Computed values

isolated neutral Lu–Re atom pair, screened-to-unscreened ratio of the internuclear potential, for the lowest state found
functional: scalar-relativistic r²SCAN
remark: not checked against measurements
screening function at an interatomic distance of 0.4 Å: 0.0528
screening function at an interatomic distance of 0.45 Å: 0.0414
screening function at an interatomic distance of 0.5 Å: 0.0324
screening function at an interatomic distance of 0.6 Å: 0.0197
screening function at an interatomic distance of 0.7 Å: 0.0123
screening function at an interatomic distance of 0.8 Å: 0.00789